{"formula": "reaction Al(EtCp)I* → AlI* + (EtCp)* on Al/Ni-terminated NiAl(110)", "xc": "optB88-vdW//rev-vdW-DF2", "remark": "this method puts whole depositions too far uphill", "surface reaction energy ΔE, each adsorbate in its own cell [eV]": 0.46}
{"formula": "Au4 adsorbed on single-layer 1T-HfS2", "case": "minimum-energy piled-up or vertical arrangement", "xc": "r²SCAN+rVV10", "minimum intra-cluster Au-Au bond length [Å]": 2.52, "shortest distance to a surface S atom [Å]": 2.28, "Q_Bader of the cluster [e]": -0.14, "cluster-projected net spin moment, Hirshfeld scheme [μ_B]": 0.0, "metal–support adhesion energy of the whole cluster, with the free cluster held in its adsorbed shape (positive if bound) [eV]": 2.67}
{"formula": "atomic chlorine on fluorine-terminated silicon (100) (2×1) with one fluorine per dimer atom", "case": "0.85/nm² coverage", "xc": "r²SCAN+rVV10", "remark": "a bond of the surface opens", "shortest bond length between an Cl atom of the adsorbate and an Si atom of the surface [Å]": 2.05}
{"formula": "the gas-phase dissociative electron attachment e⁻ + PtMe2 → PtMe⁻ + CH3", "xc": "CCSD(T)//ωB97X-D3(BJ)", "remark": "not checked against measurements", "thermochemical threshold E_th(0 K) [eV]": 1.12}
{"formula": "K + Bi system (two neutral atoms in free space)", "case": "head-on approach along the lowest potential curve found, at the stated c.m. energy", "xc": "scalar-relativistic LDA", "remark": "not checked against measurements; lacks spin-orbit coupling, which matters here", "distance of closest approach at 1 eV [Å]": 2.299, "distance of closest approach at 3 eV [Å]": 2.079, "distance of closest approach at 10 eV [Å]": 1.781, "distance of closest approach at 30 eV [Å]": 1.495, "distance of closest approach at 100 eV [Å]": 1.175}
{"formula": "SiC", "sg": "P63mc", "case": "4H polytype, in shear on (0001) along [2-1-10], other stresses relaxed", "xc": "r2SCAN", "d(Si–C) of the most stretched bond at shear strain γ = 17.5% [Å]": 1.949, "d(Si–C) of the most stretched bond at shear strain γ = 21% [Å]": 1.963, "d(Si–C) of the most stretched bond at shear strain γ = 24.5% [Å]": 1.977, "d(Si–C) of the most stretched bond at shear strain γ = 28% [Å]": 1.990, "d(Si–C) of the most stretched bond at shear strain γ = 31.5% [Å]": 1.999, "d(Si–C) of the most stretched bond at shear strain γ = 33.2% [Å]": 2.002}
{"formula": "α-cristobalite SiO2(101) with 4.9 single silanols per nm²", "case": "adsorbed product of the step O-H* + InMe3 → O-InMe2* + CH4, coverage 0.61 per nm²", "xc": "r²SCAN on r²SCAN+rVV10 geometries", "remark": "the product may have lower forms", "change in vacuum level on adsorption (after minus before) [eV]": -0.27}
{"formula": "*Mo(NH2)F3 → *MoF3 + *NH2 on β-Mo2N(001) (Mo/N-terminated)", "xc": "r²SCAN+rVV10//rev-vdW-DF2", "remark": "the same calculation in rev-vdW-DF2 missed its lab check; may include the slab's own magnetism", "E_a from the adsorbed reactant [eV]": 1.54}
{"formula": "(O2)_i in a-InZnO (In:Zn = 1:1)", "case": "charge 0, as a triplet O2 molecule, with O bonded to In at 2.39 Å, and O bonded to In at 2.64 Å", "xc": "r2SCAN", "remark": "a learned potential made the glass", "oxygen–oxygen bond length [Å]": 1.221, "wavenumber of the highest harmonic normal mode of the defect in a frozen host [cm⁻¹]": 1431, "average net Bader charge on that O [e]": -0.12}
{"formula": "amorphous InGaZnO4 (cooled at 270 K/ps)", "case": "O atom (bonded to 2 In, 1 Ga and 1 Zn; 3.98 Å from the defect) at an O vacancy (charge +2; the missing O was bonded to 1 In and 2 Ga; nearest metals Ga at 2.1 Å, In at 2.2 Å, Ga at 2.4 Å, Zn at 3.0 Å and Ga at 3.0 Å)", "xc": "r2SCAN", "remark": "such values missed their lab check; a learned potential made the glass; includes a lasting rearrangement of the glass", "oxygen-17 quadrupolar coupling C_Q [MHz]": 3.42, "quadrupolar asymmetry": 0.41}
{"formula": "Sn_S in free-standing monolayer 2H-MoS2", "xc": "HSE06", "remark": "a lower bound, as the guest's own compounds aren't counted; not checked against measurements", "Mo-rich formation energy for charge state q = 0, with tin supplied from α-Sn [eV]": 1.47, "S-rich formation energy for charge state q = 0, with tin supplied from α-Sn [eV]": 2.93}
{"formula": "gas-phase dissociation HfMe3 → HfMe2 + CH3", "xc": "CCSD(T)//ωB97X-D3(BJ)", "remark": "not checked against measurements; the spin-orbit correction may lower a closed shell slightly too much", "D_0 [eV]": 2.92}
{"formula": "the gas-phase dissociative electron attachment e⁻ + TeH(tBu) → Te(tBu) + H⁻", "xc": "ωB97M-V//ωB97X-D3(BJ)", "remark": "not checked against measurements", "thermochemical threshold E_th(0 K) [eV]": 1.94}
{"formula": "a-InGaZnO (In:Ga:Zn = 2:3:1)", "case": "H atom (neighbours Ga at 1.84 Å (which has 4 O), In at 2.03 Å (4 O); nearest O at 2.48 and 2.62 Å) at an O vacancy holding one H (charge 0; as H on metal; the missing O was bonded to 1 In and 2 Ga; nearest metals In at 1.8 Å, Ga at 1.9 Å, Ga at 2.4 Å, Zn at 2.8 Å and In at 3.0 Å)", "xc": "HSE06 on r²SCAN geometries", "remark": "not checked against measurements; a learned potential made the glass; this form is never the stable one in HSE06", "isotropic hyperfine constant A_iso of ¹H [MHz]": 281, "¹H A-tensor principal value (smallest by absolute value) [MHz]": 274, "¹H HFCC (intermediate-magnitude principal component) [MHz]": 276, "largest-magnitude principal value of the ¹H hyperfine tensor [MHz]": 292}
{"formula": "thermal ALD of NiSi2 on Si-terminated NiSi2(111) from NiCp(NO), then SiH4, then H2", "case": "doses: 10 Pa for 2 s then 100 Pa for 10 s then 100 Pa for 10 s, with 5 s purges", "xc": "a mean-field microkinetic model on RPBE//rev-vdW-DF2 (worse than guessing on published processes)", "remark": "this model missed its lab check; growth from the precursor alone may be false; the model has no sink for the precursor's carbon, so any that stays limits growth; saturation is unsure, as dense layers rebuild the surface; no growth of NiSi2, with solid Si3N4 favoured; that may be false, as this functional puts deposition too far uphill; not yet steady", "net number of Ni atoms deposited per unit area per cycle at 300 °C [atoms/nm²]": 0.0053, "net number of Si atoms deposited per unit area per cycle at 300 °C [atoms/nm²]": 0.00}
{"formula": "solution-phase equilibrium [Ta(O2)2(OH)2(H2O)]⁻ ⇄ [Ta(O2)2(OH)3]²⁻ + H⁺ (solvent: water)", "case": "ligand, in any protonation state: peroxide", "xc": "r²SCAN-D4/SMD//B3LYP-D4 with no outer waters and a literature proton hydration energy", "remark": "the same calculation in ωB97M-V/SMD missed its lab check; the method's mean absolute error on like measurements is 4.0 log units", "acidity constant pK_a at 25 °C": 9.6}